Calculated properties

* 4H-SiC, antimony-for-carbon substitution, 4H polytype, hexagonal (h) C site, neutral, 1 unpaired electron: hybrid DFT (HSE06) (remark: from a small supercell, whose images affect the defect strongly) shortest Sb–Si distance around Sb (×2) 2.29 Å, stretching force constant between antimony and each of its 2 nearest silicon atoms 18.9 eV/Å², 3rd shortest Sb–Si interatomic distance 2.31 Å, spring constant for stretching between antimony and the 3rd closest silicon atom 17.3 eV/Å², Sb–Si distance (4th nearest Si atom) 2.33 Å, k_stretch(Sb–Si) for the 4th nearest Si 15.6 eV/Å²
* zinc-blende Ge0.5Si0.5 (F-43m), antimony-for-germanium substitution, ordered model, charge +1: DFT (r2SCAN) shortest Sb–Si distance around Sb (×4) 2.57 Å, stretching force constant between antimony and each of its 4 nearest silicon atoms 6.8 eV/Å²